First-principles data

Q: What does SevenNet-l3i5 (machine-learned potential) give for a neutral Ag vacancy (site 2 of 7) in Ag14GaSn (space group Amm2) (32-atom cell, from the pure elements)?
A: The formation energy is 0.76 eV.

Q: What does r2SCAN give for a neutral Y vacancy defect (Vac_Y) in YRhPt intermetallic (space group Imma) (36-atom supercell, elemental reference states)?
A: The formation energy is 2.03 eV.

Task: estimate the HSE06 result for a neutral Te vacancy defect (Vac_Te) in InGa2Te4 (indium gallium telluride) (space group I-4) (35-atom supercell, elemental reference states) (remark: doubtful: it includes the strain energy of another functional's geometry).
Answer: formation energy -1.51 eV

Q: What does HSE06 give for a neutral P vacancy defect (Vac_P) (site 1 of 3) in La2Ir3NiP4 (lanthanum iridium nickel phosphide) (space group P-4m2) (40-atom supercell, elemental reference states) (remark: doubtful: it includes the strain energy of another functional's geometry)?
A: The formation energy is 2.56 eV.

Q: What does PBEsol give for a neutral C interstitial (C_i) in Nb3Zn intermetallic (space group Pm-3n) (zinc-rich, 32 atoms/cell)?
A: The formation energy is 0.66 eV.

Q: What does PBEsol give for a neutral Zr interstitial in Zr5Sn3N (space group P63/mcm) (36-atom cell, from the pure elements)?
A: The formation energy is 5.16 eV.

Task: estimate the PET-OMAD-S (machine-learned potential) result for a neutral Ag vacancy defect (Vac_Ag) in RhAg2In intermetallic (space group P4/mmm) (32-atom supercell, elemental reference states).
Answer: formation energy 0.90 eV

Q: What does r²SCAN+SOC give for a neutral H interstitial in La3ScO (space group Pm-3m) (35-atom cell, from the pure elements) (remark: doubtful: it includes the strain energy of another functional's geometry)?
A: The formation energy is -0.74 eV.

Q: What does r²SCAN+D3(BJ)-ATM give for a neutral O vacancy defect (Vac_O) (next to 1 Ca, 3 O and 3 Rh) in Ca2Rh3AgO8 (calcium rhodium silver oxide) (space group R3m) (56-atom supercell, elemental reference states)?
A: The formation energy is 3.42 eV.

Task: estimate the optPBE-vdW result for a neutral Cu interstitial (Cu_i) in ScMnF5 (scandium manganese fluoride) (space group C2/c) (28-atom supercell, elemental reference states) (remark: doubtful: it includes the strain energy of another functional's geometry).
Answer: formation energy 2.74 eV

Task: estimate the LDA result for a neutral Au vacancy defect (Vac_Au) in AuAg5In2 intermetallic (space group Pbam) (32-atom supercell, elemental reference states) (remark: doubtful: it includes the strain energy of another functional's geometry).
Answer: formation energy 1.21 eV

Task: estimate the r²SCAN+SOC result for a neutral N interstitial (N_i) in Y6BiSe5 (yttrium bismuth selenide) (space group C2/m) (36-atom supercell, elemental reference states) (remark: doubtful: it includes the strain energy of another functional's geometry).
Answer: formation energy -1.83 eV

Task: estimate the SevenNet-0 (machine-learned potential) result for a neutral In vacancy defect (Vac_In) (site 1 of 6) in In6AlP5Sb2 (space group P1) (28-atom supercell, elemental reference states).
Answer: formation energy 1.21 eV

Q: What does PBEsol give for a neutral Ti-on-Pd antisite (Ti_Pd) (next to 8 Pd and 4 Ti) in TiPd6In intermetallic (space group P4/mmm) (32-atom supercell, elemental reference states)?
A: The formation energy is -0.04 eV.

Task: estimate the PET-OMat-S (machine-learned potential) result for a neutral Sc-on-Ni antisite (site 2 of 4) in Sc3Ni8Sn (space group Cm) (36-atom cell, from the pure elements).
Answer: formation energy 1.21 eV

Q: What does rVV10 give for a neutral Se interstitial in WMo3Se5Te3 (space group Pm) (24-atom cell, from the pure elements) (remark: doubtful: the cell, or its vacuum, may be too small for this result)?
A: The formation energy is 2.65 eV.